{"formula": "surface reaction WO₂Cl₂(ads) + Zn(ads) → WO₂Cl(ads) + ZnCl(ads) on W(110)", "xc": "harmonic transition-state theory on optB88-vdW//rev-vdW-DF2", "remark": "the same calculation in rev-vdW-DF2 missed its lab check on barriers; a pose with a barely broken bond is lower; only an estimate, as no saddle converged", "log10 of the forward rate constant in s⁻¹ (200 °C, per site at unit coverages)": 10.0, "log10 of the forward rate constant in s⁻¹ (300 °C, per site at unit coverages)": 10.4, "log10 of the forward rate constant in s⁻¹ (400 °C, per site at unit coverages)": 10.7}
{"formula": "a-HfO₂ slab with 6.7 surface OH per nm²", "case": "reaction O-H* + HfCp(NMe2)3 → O-Hf(C5H5)(NMe2)2* + HNMe2 (HfCp(NMe2)3 = (cyclopentadienyl)tris(dimethylamido)hafnium) at a full inhibitor layer of iodoethane (bound by EtI → C2H5* + I*; 1.7 per nm²), less one molecule per cell,, 1.19 nm² slab cell, gas phase at 10 Pa", "xc": "transition-state theory on ωB97M-V//r²SCAN+rVV10", "remark": "not checked against measurements; one patch of a glass that a learned potential made; with estimated vibrations", "log10 of the net rate per site in s⁻¹, ignoring competing reactions (150 °C)": 4.1, "log10 of the net rate per site in s⁻¹, ignoring competing reactions (250 °C)": 4.0, "log10 of the net rate per site in s⁻¹, ignoring competing reactions (350 °C)": 3.4}
{"formula": "Cl-covered Si(001)-2×1", "case": "reaction GeH4(g) + Cl* → H* + GeH3Cl(g) (exchange with a surface group; the two bonds swap partners) at a surface Si atom, 2.36 nm² cell", "xc": "transition-state theory on HSE06-D3(BJ)//r²SCAN+rVV10", "remark": "not checked against measurements", "log10 of the rate of crossing the barrier in s⁻¹ (from the gas at 1 Torr, per free site, 400 °C)": -8.0, "log10 of the rate of crossing the barrier in s⁻¹ (from the gas at 1 Torr, per free site, 600 °C)": -5.4, "log10 of the rate of crossing the barrier in s⁻¹ (from the gas at 1 Torr, per free site, 800 °C)": -3.7, "log10 of the rate of crossing the barrier in s⁻¹ (from the gas at 1 Torr, per free site, 1000 °C)": -2.6}
{"formula": "surface reaction CH₃C(CH₂)C(CH₃)CHO(ads) + O(ads) → CH₃C(CH)C(CH₃)CHO(ads) + OH(ads) on Ru(10-15)", "xc": "harmonic transition-state theory on RPBE//rev-vdW-DF2", "log10 of the forward rate constant in s⁻¹ (200 °C, per site at unit coverages)": -6.6, "log10 of the forward rate constant in s⁻¹ (300 °C, per site at unit coverages)": -3.1, "log10 of the forward rate constant in s⁻¹ (400 °C, per site at unit coverages)": -0.6, "log10 of the backward rate constant in s⁻¹ (300 °C, per site at unit coverages)": 5.9}
{"formula": "a-InGaZnO (In:Ga:Zn = 5:1:3)", "case": "O atom (of a hydroxyl; neighbours Zn at 1.96 Å (which has 4 O), In at 2.10 Å (5 O); H at 0.975 Å; 0.97 Å from the defect) at interstitial H (charge -1; as a hydroxyl; nearest metals Zn at 2.4 Å, Zn at 2.5 Å, In at 2.5 Å, In at 2.9 Å and In at 3.3 Å)", "xc": "r²SCAN ΔSCF", "remark": "a learned potential made the glass; it may ionize in a larger cell; metals trap two of the electrons, and in HSE06 such forms are almost never as stable as charge +1; includes a lasting rearrangement of the glass; without the cell's charged background, about 0.2 eV higher per unit of positive charge", "core-level O 1s binding-energy shift (relative to its element's mean in the defect-free film) [eV]": 2.03}
{"formula": "a-InGaZnO (In:Ga:Zn = 3:1:2)", "case": "O atom (bonded to 2 In and 2 Zn; 3.21 Å from the defect) at interstitial H (charge +1; as a hydroxyl; nearest metals Zn at 2.5 Å, In at 2.7 Å, Ga at 2.8 Å, Ga at 3.0 Å and In at 3.1 Å)", "xc": "r²SCAN", "remark": "such values missed their lab check; a learned potential made the glass; the structure isn't a minimum in HSE06", "quadrupole coupling C_Q of ¹⁷O [MHz]": 3.64, "field-gradient asymmetry η": 0.79}
{"formula": "Cl⁻ formation from gaseous NbCl₅(AsH₃) by electron-induced ion-pair dissociation, leaving NbCl₄(AsH₃)⁺", "xc": "r²SCAN-D4//ωB97X-D3(BJ)", "remark": "not checked against measurements", "thermochemical threshold energy at 0 K [eV]": 6.80}
{"formula": "low-density amorphous structure of InGaZnO₄ at 5.24 grams per cubic centimetre", "case": "O atom (bonded to 1 In and 2 Ga at 1.87 to 2.07 Å), quenched, defect-free, sample ID 6", "xc": "HSE06 on r²SCAN geometries", "remark": "such values missed their lab check; a learned potential made the glass", "quadrupole coupling C_Q of ¹⁷O [MHz]": 5.10}
{"formula": "a-InGaZnO (In:Ga:Zn = 2:1:1)", "case": "O atom (bonded to 3 In; 3.86 Å from the defect) at interstitial H (charge -1; as a hydroxyl; nearest metals Zn at 2.4 Å, Zn at 2.5 Å, In at 2.6 Å, In at 2.8 Å and In at 3.0 Å)", "xc": "LAK on r²SCAN geometries", "remark": "such values missed their lab check; a learned potential made the glass; metals trap two of the electrons, and in HSE06 such forms are almost never as stable as charge +1", "quadrupole coupling C_Q of ¹⁷O [MHz]": 4.30}
{"formula": "Y,Ta-codoped polar orthorhombic ZrO₂ (Pca2₁) with 12.5% Y and 12.5% Ta on the cation sites", "case": "0 GPa, Zr₂₄Y₄Ta₄O₆₄ quasirandom supercell, single configuration", "xc": "GGA-PBEsol", "remark": "not checked against measurements", "computed band gap (counting any defect levels) [eV]": 3.57}
{"formula": "a-SiO₂ slab with 4.1 surface OH per nm²", "case": "reaction O-[C6H15Si]* + HfCl4 → O-HfCl3* + [C6H15Si]Cl at a full inhibitor layer of butyl(dimethylamino)dimethylsilane (bound by SiMe2(nBu)(NMe2) + H* → SiC6H15* + C2H7N; 2.1 per nm²), 1.45 nm² slab cell, gas phase at 10 Pa", "xc": "transition-state theory on ωB97M-V//r²SCAN+rVV10", "remark": "not checked against measurements; one patch of a glass that a learned potential made; the slab has a lower form; with estimated vibrations", "log10 of the rate constant of the reaction from the adsorbed state in s⁻¹ (250 °C)": -6.4}
{"formula": "Si₂N₂O", "sg": "Cmc2₁, #36", "case": "Hᵢ-B_{Si}, charge -1, spin 1/2, about C1 symmetry, nucleus: B with 1 O at 1.48 Å and 3 N at 1.59 to 1.61 Å, part of the defect, 2.97 Å from the atom with the most spin", "xc": "HSE", "remark": "this charge is never the stable one", "quadrupole coupling eQVzz/h of ¹¹B [MHz]": 0.25, "field-gradient asymmetry η": 0.58, "net spin on the atom (in its Voronoi cell) [electrons]": 0.000}
{"formula": "a-InGaO (In:Ga = 1:2)", "case": "O atom (bonded to 1 In and 2 Ga; 2.82 Å from the defect) at an O vacancy holding one H (charge +1; as H on metal; the missing O was bonded to 1 In and 3 Ga; nearest metals Ga at 2.1 Å, Ga at 2.1 Å, In at 2.2 Å, Ga at 2.4 Å and Ga at 3.2 Å)", "xc": "r²SCAN", "remark": "such values missed their lab check; a learned potential made the glass", "quadrupole coupling C_Q of ¹⁷O [MHz]": 4.98, "field-gradient asymmetry η": 0.13}
{"formula": "atomic F adsorbed on fluorinated β-Ga2O3(010), with 2.9 terminal F and 8.7 bridging F per nm²", "case": "coverage of 0.73 nm⁻²", "xc": "rev-vdW-DF2//r²SCAN+rVV10", "remark": "not checked against measurements; the surface is metastable, as it has a lower form; a bond of the surface opens", "adsorption energy (negative if bound) [eV]": -1.69, "adsorption energy (against half a free F2 molecule) [eV]": -0.51}
{"formula": "RhF₃⁻ + F dissociation channel of electron attachment to an isolated RhF₄ molecule", "xc": "PBE0-D3(BJ)//ωB97X-D3(BJ)", "remark": "not checked against measurements; a ground state's spin is unsure", "thermochemical threshold energy at 0 K [eV]": -0.66}
{"formula": "one Y atom on substrate-free monolayer 1H-MoS₂ with a Mo-centred vacancy complex that includes all six S neighbours, three from each face", "case": "adsorption site, 74-atom periodic sheet", "xc": "HSE06+rVV10 on r²SCAN+rVV10 geometries", "highest filled level relative to the vacuum (on the atom's side) [eV]": -6.08, "lowest empty level relative to the vacuum (on the atom's side) [eV]": -5.09}
{"formula": "TaF₅ on a (2×2)-O overlayer at fcc hollows on Ir(111), θ_O = 1/4 ML", "case": "molecular adsorption, coverage 0.98 nm⁻²", "xc": "rev-vdW-DF2", "remark": "a bond of the surface opens", "shortest bond from adsorbate Ta to surface O [Å]": 1.89}
{"formula": "single Rh atom adsorbed on clean WC(0001) with W as the outermost layer", "xc": "rev-vdW-DF2", "remark": "the same calculation in r2SCAN+rVV10 missed its lab check on barriers", "hopping diffusion barrier in the easiest direction [eV]": 0.679}
{"formula": "the gas-phase dissociative electron attachment e⁻ + InF2Cl → InF2⁻ + Cl", "xc": "ωB97M-V//ωB97X-D3(BJ)", "remark": "not checked against measurements", "thermochemical threshold energy at 0 K [eV]": 0.45}
{"formula": "tBuOH adsorbed on hydroxylated α-Al2O3(0001), with 15.3 bridging OH per nm²", "case": "molecular adsorption, coverage 0.73 nm⁻²", "xc": "r²SCAN+rVV10", "shortest hydrogen bond (O-H···O, from the adsorbate's H to the acceptor) [Å]": 1.62, "largest change in O-H bond length on adsorption [Å]": 0.036}
{"formula": "Mg/Ta co-substituted wurtzite AlN with cation-site fractions of 16.7% Mg and 8.33% Ta", "case": "(0001)-oriented film at -2% epitaxial strain, biaxial, one Al₃₆Mg₈Ta₄N₄₈ special quasirandom structure, uniform switching through the hexagonal layered (h-BN-type) phase", "xc": "HSE06 on r²SCAN+rVV10 geometries", "computed band gap (at the transition state) [eV]": 1.50}
{"formula": "unsupported 6-cation-layer Hf₀.₅Zr₀.₅O₂ (100) slab cleaved from the monoclinic P21/c phase", "case": "alternating Hf/Zr layers, 1 × (3 O → 2 N) substitution per face per 27 Å² cell", "xc": "r²SCAN+rVV10", "remark": "not checked against measurements", "spacing between cation layers 1 and 2 (counted from the surface, mean of both faces) [Å]": 2.061, "spacing between cation layers 2 and 3 (counted from the surface, mean of both faces) [Å]": 2.796, "spacing between cation layers 3 and 4 (counted from the surface, mean of both faces) [Å]": 2.244}
{"formula": "zinc-blende SiGe", "sg": "F-43m, #216", "case": "point defect V_{Si}, atomically ordered alloy, global-minimum geometry for each charge state q", "xc": "r²SCAN", "remark": "not checked against measurements", "lowest principal value of the elastic dipole (positive if it expands the crystal) (charge +1, Fermi level at the valence band top) [eV]": -6.6, "middle principal value of the elastic dipole (positive if it expands the crystal) (charge +1, Fermi level at the valence band top) [eV]": -5.9, "highest principal value of the elastic dipole (positive if it expands the crystal) (charge +1, Fermi level at the valence band top) [eV]": 0.2}
{"formula": "GaN", "case": "Hᵢ-V_{Ga}, charge +1, spin 3/2, about Cs symmetry, nucleus: Ga with 4 N at 1.93 to 1.94 Å, 1.94 Å from the atom with the most spin, mean of 2 alike, the higher in isotropic coupling's size of 2 such", "xc": "HSE", "remark": "a state with opposed spins is lower; the ground state is unsure", "quadrupole coupling eQVzz/h of ⁶⁹Ga [MHz]": 11.3, "field-gradient asymmetry η": 0.33, "net spin on the atom (in its Voronoi cell) [electrons]": -0.004, "net s spin on the atom (in its PAW sphere) [electrons]": -0.006, "net p spin on the atom (in its PAW sphere) [electrons]": -0.011, "net d spin on the atom (in its PAW sphere) [electrons]": 0.010}
{"formula": "wurtzite-type ZnO(10-10), clean surface", "case": "reaction ZnCl2* + DME(g) → ZnCl2(DME)* (DME = 1,2-dimethoxyethane) at a top Zn atom (originally bonded to 3 O), 1.34 nm² supercell", "xc": "HSE06-D3(BJ)//r²SCAN+rVV10", "remark": "not checked against measurements; a state may be metastable", "reaction energy of the ligand's uptake [eV]": -1.23}
{"formula": "gaseous Al(hfac)", "case": "name: (hexafluoroacetylacetonato)aluminium", "xc": "binary-encounter-Bethe (BEB) theory on Hartree-Fock orbitals with an ωB97M-V threshold", "remark": "not checked against measurements", "electron-impact ionization rate coefficient (Maxwellian electrons, kT = 2 eV) [m³/s]": 5.7e-16, "electron-impact ionization rate coefficient (Maxwellian electrons, kT = 3 eV) [m³/s]": 3.4e-15, "electron-impact ionization rate coefficient (Maxwellian electrons, kT = 5 eV) [m³/s]": 1.8e-14, "electron-impact ionization rate coefficient (Maxwellian electrons, kT = 10 eV) [m³/s]": 9.3e-14}
{"formula": "AlN", "case": "point defect N_{Al}, charge +3, spin 1/2, about Cs symmetry, nucleus: Al with 4 N at 1.88 to 1.90 Å, 4.6 Å from the atom with the most spin, mean of 2 alike", "xc": "HSE", "remark": "the isotropic part lacks core polarization", "isotropic ²⁷Al hyperfine coupling a [MHz]": 5.37, "axial ²⁷Al hyperfine coupling b (A∥ = a + 2b) [MHz]": 1.19}
{"formula": "fluorine-on-oxygen substitutional defect in amorphous indium-gallium-zinc oxide (In:Ga:Zn molar ratio of 5:1:6)", "case": "O site originally coordinated by three In at 2.14, 2.20 and 2.21 Å, Fermi level at the CBM, relative to ½F₂ and ½O₂", "xc": "HSE06 (relaxed in HSE06)", "remark": "a learned potential made the glass; not checked against measurements; one site in one model; includes a lasting rearrangement of the glass", "formation energy (charge -1) [eV]": -0.13}
{"formula": "8-formula-unit anatase TiO₂ cell containing 1 B_Ti and 1 F_O", "case": "most stable of the configurations tested, unstressed P1 structure, axes as in ideal anatase with a ≤ b, single-domain constant-strain values at 0 K", "xc": "r²SCAN+rVV10 with PBEsol's Born charges and ε∞", "remark": "this method missed its lab check; the cell is polar, so this may be a frozen ferroelectric's response", "permittivity between fields of ±1 MV/cm (along a)": 46.9, "polarization induced by 1 MV/cm (along a, in the stiffer sense) [μC/cm²]": 3.97, "energy density stored at 1 MV/cm (along a, in the stiffer sense) [J/cm³]": 1.95, "polarization induced by 1 MV/cm (along a, in the softer sense) [μC/cm²]": 4.17, "energy density stored at 1 MV/cm (along a, in the softer sense) [J/cm³]": 2.09}
{"formula": "single layer of MoS₂ in which 0.7 sulfur atoms per nm² have each been exchanged for 2 O", "case": "removal of one surface atom as SO2(g), 1.40 nm² supercell", "xc": "rev-vdW-DF2//r²SCAN+rVV10", "remark": "not checked against measurements; an upper bound", "removal energy (at the easiest site found, with any ligands taken from the surface) [eV]": 4.82}
{"formula": "clean Cu(111) surface", "case": "surface Cu atom (bonded to 9 Cu, and to Cl of the adsorbate; level with the adsorbate-free surface's top heavy atom; one of 6 alike) beside reacted SO2Cl2 (split into O2S (on Cu) and 2 × Cl (on Cu)), surface coverage 1.14 nm⁻²", "xc": "RPBE ΔSCF on r²SCAN+rVV10 geometries", "remark": "its lab check passed, but had no case like this; other products may be lower", "core-level Cu 2p3/2 binding energy (from the Fermi level, calibrated to one measured line) [eV]": 932.58, "core-level Cu 2p3/2 binding-energy shift (relative to the substrate's own line) [eV]": -0.23}
{"formula": "N vacancy close to the Si₃N₄/GaN interface for the two polar orientations of GaN", "case": "N-face (000-1) GaN/a-Si₃N₄ interface 2, site 1.4 Å into the Si₃N₄, bonded to 3 Si", "xc": "HSE", "remark": "one site in one model; shallow levels aren't counted", "stable charge with the Fermi level at the VBM of GaN [e]": 1, "stable charge with the Fermi level at the CBM of GaN [e]": -1}